{"compound": "CoRhSe4", "space_group": "P2/m", "method": "r2SCAN+rVV10", "interband contribution to ε_2 at 0.5 eV": 44, "interband contribution to ε_2 at 0.75 eV": 28, "interband contribution to ε_2 at 1 eV": 28, "interband contribution to ε_2 at 1.25 eV": 19, "interband contribution to ε_2 at 1.5 eV": 16, "interband contribution to ε_2 at 2 eV": 16}
{"compound": "Hf2AgAu", "space_group": "P4mm", "method": "r2SCAN", "interband contribution to ε_2 at 3 eV": 19, "interband contribution to ε_2 at 5 eV": 6.9}
{"compound": "Fe3Ni", "space_group": "P4/mmm", "method": "r2SCAN", "interband contribution to ε_2 at 0.5 eV": 36, "interband contribution to ε_2 at 0.75 eV": 41, "interband contribution to ε_2 at 1 eV": 24, "interband contribution to ε_2 at 1.25 eV": 18, "interband contribution to ε_2 at 1.5 eV": 18, "interband contribution to ε_2 at 2 eV": 17}
{"compound": "Mg4ZrRh5", "space_group": "P4/mmm", "method": "r2SCAN", "interband contribution to ε_2 at 0.5 eV": 66, "interband contribution to ε_2 at 0.75 eV": 41, "interband contribution to ε_2 at 1 eV": 29, "interband contribution to ε_2 at 1.25 eV": 17, "interband contribution to ε_2 at 1.5 eV": 15, "interband contribution to ε_2 at 2 eV": 14}
{"compound": "ScZrAgIn", "space_group": "F-43m", "method": "r2SCAN", "interband contribution to ε_2 at 3 eV": 9.8, "interband contribution to ε_2 at 5 eV": 6.9}
{"compound": "LaAcCuS4", "space_group": "P2_1/m", "method": "r2SCAN", "interband contribution to ε_2 at 0.5 eV": 0.00, "interband contribution to ε_2 at 0.75 eV": 0.03, "interband contribution to ε_2 at 1 eV": 0.27, "interband contribution to ε_2 at 1.25 eV": 0.85, "interband contribution to ε_2 at 1.5 eV": 0.92, "interband contribution to ε_2 at 2 eV": 1.2}
{"compound": "Y4HfZn5", "space_group": "P4/mmm", "method": "r2SCAN", "interband contribution to ε_2 at 0.5 eV": 35, "interband contribution to ε_2 at 0.75 eV": 15, "interband contribution to ε_2 at 1 eV": 15, "interband contribution to ε_2 at 1.25 eV": 19, "interband contribution to ε_2 at 1.5 eV": 22, "interband contribution to ε_2 at 2 eV": 18}
{"compound": "MgRh8", "space_group": "I4/mmm", "method": "r2SCAN", "interband contribution to ε_2 at 0.5 eV": 235, "interband contribution to ε_2 at 0.75 eV": 120, "interband contribution to ε_2 at 1 eV": 82, "interband contribution to ε_2 at 1.25 eV": 65, "interband contribution to ε_2 at 1.5 eV": 48, "interband contribution to ε_2 at 2 eV": 29}
{"compound": "HfPd3Al2", "space_group": "P-3m1", "method": "r2SCAN", "interband contribution to ε_2 at 0.5 eV": 74, "interband contribution to ε_2 at 0.75 eV": 41, "interband contribution to ε_2 at 1 eV": 24, "interband contribution to ε_2 at 1.25 eV": 22, "interband contribution to ε_2 at 1.5 eV": 19, "interband contribution to ε_2 at 2 eV": 13}
{"compound": "Ca3Ru2Zn9", "space_group": "Immm", "method": "r2SCAN", "interband contribution to ε_2 at 3 eV": 9.1, "interband contribution to ε_2 at 5 eV": 4.4}
{"compound": "Er5Si3C", "space_group": "P6_3/mcm", "method": "r2SCAN", "interband contribution to ε_2 at 3 eV": 13, "interband contribution to ε_2 at 5 eV": 8.0}
{"compound": "Zr2TiInC", "space_group": "P4/mmm", "method": "r2SCAN", "interband contribution to ε_2 at 0.5 eV": 28, "interband contribution to ε_2 at 0.75 eV": 20, "interband contribution to ε_2 at 1 eV": 15, "interband contribution to ε_2 at 1.25 eV": 15, "interband contribution to ε_2 at 1.5 eV": 15, "interband contribution to ε_2 at 2 eV": 19}
{"compound": "ThGeSe", "space_group": "I4/mmm", "method": "r2SCAN", "interband contribution to ε_2 at 3 eV": 14, "interband contribution to ε_2 at 5 eV": 13}
{"compound": "CaAuAl3", "space_group": "I4mm", "method": "r2SCAN", "interband contribution to ε_2 at 0.5 eV": 34, "interband contribution to ε_2 at 0.75 eV": 17, "interband contribution to ε_2 at 1 eV": 19, "interband contribution to ε_2 at 1.25 eV": 23, "interband contribution to ε_2 at 1.5 eV": 19, "interband contribution to ε_2 at 2 eV": 25}
{"compound": "Zr3InN", "space_group": "P4/mbm", "method": "r2SCAN", "interband contribution to ε_2 at 0.5 eV": 53, "interband contribution to ε_2 at 0.75 eV": 32, "interband contribution to ε_2 at 1 eV": 28, "interband contribution to ε_2 at 1.25 eV": 24, "interband contribution to ε_2 at 1.5 eV": 22, "interband contribution to ε_2 at 2 eV": 22}
{"compound": "Mn2N", "space_group": "P4_2/mnm", "method": "r2SCAN", "interband contribution to ε_2 at 3 eV": 11, "interband contribution to ε_2 at 5 eV": 7.2}
{"compound": "Ba7Ge3N2", "space_group": "Cmmm", "method": "r2SCAN", "interband contribution to ε_2 at 3 eV": 12, "interband contribution to ε_2 at 5 eV": 4.3}
{"compound": "PdSnSe2", "space_group": "Pmn21", "method": "r2SCAN", "interband contribution to ε_2 at 0.5 eV": 14, "interband contribution to ε_2 at 0.75 eV": 17, "interband contribution to ε_2 at 1 eV": 29, "interband contribution to ε_2 at 1.25 eV": 28, "interband contribution to ε_2 at 1.5 eV": 19, "interband contribution to ε_2 at 2 eV": 19}
{"compound": "Ca2Pd4Ga5", "space_group": "Fmmm", "method": "r2SCAN", "interband contribution to ε_2 at 0.5 eV": 83, "interband contribution to ε_2 at 0.75 eV": 51, "interband contribution to ε_2 at 1 eV": 28, "interband contribution to ε_2 at 1.25 eV": 19, "interband contribution to ε_2 at 1.5 eV": 14, "interband contribution to ε_2 at 2 eV": 12}
{"compound": "Hf3Ga3Al2", "space_group": "Cmcm", "method": "r2SCAN", "interband contribution to ε_2 at 0.5 eV": 63, "interband contribution to ε_2 at 0.75 eV": 41, "interband contribution to ε_2 at 1 eV": 37, "interband contribution to ε_2 at 1.25 eV": 32, "interband contribution to ε_2 at 1.5 eV": 27, "interband contribution to ε_2 at 2 eV": 23}
{"compound": "Mg3AuIn", "space_group": "Pm-3m", "method": "r2SCAN", "interband contribution to ε_2 at 0.5 eV": 117, "interband contribution to ε_2 at 0.75 eV": 94, "interband contribution to ε_2 at 1 eV": 70, "interband contribution to ε_2 at 1.25 eV": 34, "interband contribution to ε_2 at 1.5 eV": 22, "interband contribution to ε_2 at 2 eV": 13}
{"compound": "KAgSbSe3", "space_group": "P2_1/m", "method": "r2SCAN+rVV10", "interband contribution to ε_2 at 0.5 eV": 19, "interband contribution to ε_2 at 0.75 eV": 12, "interband contribution to ε_2 at 1 eV": 5.5, "interband contribution to ε_2 at 1.25 eV": 4.1, "interband contribution to ε_2 at 1.5 eV": 1.9, "interband contribution to ε_2 at 2 eV": 1.5}
{"compound": "Ti6IrPt", "space_group": "Pm-3", "method": "r2SCAN", "interband contribution to ε_2 at 0.5 eV": 94, "interband contribution to ε_2 at 0.75 eV": 61, "interband contribution to ε_2 at 1 eV": 41, "interband contribution to ε_2 at 1.25 eV": 40, "interband contribution to ε_2 at 1.5 eV": 41, "interband contribution to ε_2 at 2 eV": 27}
{"compound": "Ba2AuAl6Si4", "space_group": "R-3m", "method": "r2SCAN", "interband contribution to ε_2 at 0.5 eV": 15, "interband contribution to ε_2 at 0.75 eV": 15, "interband contribution to ε_2 at 1 eV": 14, "interband contribution to ε_2 at 1.25 eV": 14, "interband contribution to ε_2 at 1.5 eV": 12, "interband contribution to ε_2 at 2 eV": 13}